one-shot HSE06 on r²SCAN+rVV10 orbitals and geometries gives a free-standing (111) slab of polar orthorhombic (Pca21) HfO2 with 5 cation layers (polar along c, each face carrying 1 × 2 F in place of 1 O per 45 Å²) (remark: not checked against measurements; includes the effect of the field from its faces' net charge) an excess energy per surface area (mean of both faces, relative to the crystal and free HF and H2O at 0 K) of 0.550 J/m², an energy relative to the bulk monoclinic (P21/c) phase and free HF and H2O at 0 K of 225.9 meV per cation and an energy change from the bare film (per O replaced by 2 F, taking up HF and giving off H2O, negative if favorable) of -2.263 eV.